Computed values

When ScTiP2 (scandium titanium phosphide) in P4/mmm is calculated with HSE06 hybrid DFT, the lowest zone-center optical phonon frequency (negative if imaginary) is 153.1 cm⁻¹. When BeOsSn in I4mm is calculated with MACE-MPA-0 (machine-learned potential), the lowest zone-center optical phonon frequency (negative if imaginary) is 118.3 cm⁻¹. When BiSbSTeSe in Cm (+2% biaxial strain in the (100) plane, other dimensions held) is calculated with r²SCAN+D3(BJ), the lowest zone-center optical phonon frequency (negative if imaginary) is -46.07 cm⁻¹. When InSiS3 in P-31m (+1% biaxial strain in the (0001) plane) is calculated with HSE06+D3, the lowest zone-center optical phonon frequency (negative if imaginary) is 53.72 cm⁻¹. We ran PET-OMAD-S (machine-learned potential) on the Ba-Sr-Zn compound BaSr2Zn in P4mm and found that its lowest zone-center optical phonon frequency (negative if imaginary) is 49.04 cm⁻¹. When MgAg2SnTe4 in I-4 is calculated with r2SCAN meta-GGA, the lowest zone-center optical phonon frequency (negative if imaginary) is 28.36 cm⁻¹. When D022 Ni3V is calculated with r2SCAN meta-GGA, the lowest zone-center optical phonon frequency (negative if imaginary) is 213.9 cm⁻¹. When Cs3K2AuSb2 in R-3m is calculated with PET-MAD-S 1.6+D3(BJ) (machine-learned potential), the lowest zone-center optical phonon frequency (negative if imaginary) is 39.03 cm⁻¹. We ran r2SCAN meta-GGA on Si3CSn2 in Imm2 (-0.75% biaxial strain in the (100) plane) and found that its lowest zone-center optical phonon frequency (negative if imaginary) is 65.15 cm⁻¹. When AlGaCdSeS2Te in P1 (on the lattice of MgGaAlSeS2Te) is calculated with r2SCAN meta-GGA, the lowest zone-center optical phonon frequency (negative if imaginary) is 59.58 cm⁻¹, the mean electronic dielectric constant ε_∞ is 6.059 and the orientationally averaged refractive index in the long-wavelength limit is 2.461. We ran DFT (PBEsol) on Hg2Zn2SeTe3 in P3m1 and found that its lowest zone-center optical phonon frequency (negative if imaginary) is 20.39 cm⁻¹. When IrPdGe4 in P4/mmm (on the lattice of IrNiGe4) is calculated with DFT (PBEsol), the lowest zone-center optical phonon frequency (negative if imaginary) is 91.46 cm⁻¹. When Li5HF4 in R-3m (+1% biaxial strain in the (0001) plane) is calculated with DFT (PBEsol), the lowest zone-center optical phonon frequency (negative if imaginary) is 108.0 cm⁻¹, the mean electronic dielectric constant ε_∞ is 2.374, the orientationally averaged refractive index in the long-wavelength limit is 1.541 and the double refraction (n_e − n_o) is -0.051. When Sc2SbTe in P4/mmm is calculated with DFT-LDA, the lowest zone-center optical phonon frequency (negative if imaginary) is 57.23 cm⁻¹. We ran PET-OMAD-S+D3(BJ) (machine-learned potential) on HgZn2Se3 (mercury zinc selenide) in Imm2 and found that its lowest zone-center optical phonon frequency (negative if imaginary) is 30.92 cm⁻¹, its directionally averaged lattice thermal conductivity κ_L at room temperature is 2.223 W/m-K and its directionally averaged lattice thermal conductivity at room temperature without isotope scattering is 2.244 W/m-K. We ran HSE06 hybrid DFT on the Zr-V-Bi compound ZrVBi in I4/mmm (on the lattice of ZrVSb) and found that its lowest zone-center optical phonon frequency (negative if imaginary) is 77.27 cm⁻¹. When MgVI4 (magnesium vanadium iodide) in R-3m (+2.4% uniaxial strain along [11-20]) is calculated with rVV10, the lowest zone-center optical phonon frequency (negative if imaginary) is 18.52 cm⁻¹. We ran PET-OMat-S (machine-learned potential) on AlGa2BN4 in P3m1 and found that its lowest zone-center optical phonon frequency (negative if imaginary) is 112.9 cm⁻¹. We ran r2SCAN meta-GGA on Sn2Si2CGe3 in Amm2 (-1.5% uniaxial strain along [001]) and found that its lowest zone-center optical phonon frequency (negative if imaginary) is 50.88 cm⁻¹. When Y3Bi5O4 (yttrium bismuth oxide) in C2 (on the lattice of Y3Sc5O4) is calculated with DFT (PBEsol), the lowest zone-center optical phonon frequency (negative if imaginary) is 48.57 cm⁻¹. We ran SevenNet-l3i5 (machine-learned potential) on the Ag-Zn-Al compound Ag3ZnAl6 in P-3m1 and found that its lowest zone-center optical phonon frequency (negative if imaginary) is 24.80 cm⁻¹. We ran r2SCAN meta-GGA on Rb2Li2PtO4 (rubidium lithium platinum oxide) in C2/m (on the lattice of K2Li2PtO4) and found that its lowest zone-center optical phonon frequency (negative if imaginary) is 83.49 cm⁻¹, its mean electronic dielectric constant ε_∞ is 4.347 and its orientationally averaged refractive index in the long-wavelength limit is 2.085. When Ga2SeTe2 in Imm2 (+2% biaxial strain in the (001) plane) is calculated with r2SCAN meta-GGA, the lowest zone-center optical phonon frequency (negative if imaginary) is 50.55 cm⁻¹, the mean electronic dielectric constant ε_∞ is 8.168 and the orientationally averaged refractive index in the long-wavelength limit is 2.858. When CdI2-type HfSe2 (at 1 GPa) is calculated with DFT-LDA, the lowest zone-center optical phonon frequency (negative if imaginary) is 107.7 cm⁻¹. We ran DFT (PBEsol) on CdAg2SiSe4 in I-42m and found that its lowest zone-center optical phonon frequency (negative if imaginary) is 26.35 cm⁻¹. We ran MACE-MPA-0 (machine-learned potential) on Sc4Co in I4/m (+1% biaxial strain in the (100) plane, other dimensions held) and found that its lowest zone-center optical phonon frequency (negative if imaginary) is 95.20 cm⁻¹. We ran PET-MAD-S 1.6 (machine-learned potential) on the W-Ta-Ru compound WTaRu6 in P-6m2 and found that its lowest zone-center optical phonon frequency (negative if imaginary) is 84.03 cm⁻¹. We ran r2SCAN meta-GGA on AgCu3O2 (silver copper oxide) in P2 (on the lattice of InCu3O2) and found that its lowest zone-center optical phonon frequency (negative if imaginary) is 27.30 cm⁻¹. We ran DFT (PBEsol) on Mg2CdZnTe4 (magnesium cadmium zinc telluride) in Cm (-0.75% uniaxial strain along [010]) and found that its lowest zone-center optical phonon frequency (negative if imaginary) is 32.42 cm⁻¹, its mean electronic dielectric constant ε_∞ is 7.009 and its orientationally averaged refractive index in the long-wavelength limit is 2.647. We ran HSE06 hybrid DFT on Zr2Pt2GaSb (zirconium platinum gallium antimonide) in I-42d and found that its lowest zone-center optical phonon frequency (negative if imaginary) is 103.0 cm⁻¹. When Sr3Na3AsSb2 in P-62m (at 1.5 GPa) is calculated with vdW-DF2, the lowest zone-center optical phonon frequency (negative if imaginary) is 85.22 cm⁻¹. When Ga7P3As3Sb in R3m (+1.2% uniaxial strain along [0001]) is calculated with r2SCAN meta-GGA, the lowest zone-center optical phonon frequency (negative if imaginary) is 35.66 cm⁻¹.